* Tl3F5 (space group Pnma): DFT (r2SCAN) bulk elastic modulus 44 GPa
* cubic NaWO₃ (space group Pm3̄m, No. 221): DFT (r2SCAN) bulk elastic modulus 231 GPa
* Zr2Be3Si (space group Fmmm): DFT (r2SCAN) bulk elastic modulus 135 GPa
* Sr3Zn2Sb4 (space group C2/m): r²SCAN+rVV10 bulk elastic modulus 42 GPa
* tetragonal LaIrSi₃ (space group I4mm, No. 107): DFT (r2SCAN) bulk elastic modulus 129 GPa
* KCuZrS3 (space group Cmcm): DFT (r2SCAN) bulk elastic modulus 44 GPa
* tetragonal Cu₄ZrS₄ (space group I4̄2m, No. 121): DFT (r2SCAN) bulk elastic modulus 66 GPa
* triclinic Hf₃SnO₈ (space group P1̄, No. 2): DFT (r2SCAN) bulk elastic modulus 201 GPa
* trigonal La₂O₂Se (lanthanum oxyselenide) (space group P3̄m1, No. 164): DFT (r2SCAN) bulk elastic modulus 97 GPa
* triclinic Zr₁₅VO₃₂ (space group P1, No. 1): r²SCAN+U bulk elastic modulus 202 GPa
* L12 VIr₃: DFT (PBEsol) bulk elastic modulus 355 GPa
* orthorhombic Zr₂Co₂Pb (space group Cmmm, No. 65): DFT (r2SCAN) bulk elastic modulus 109 GPa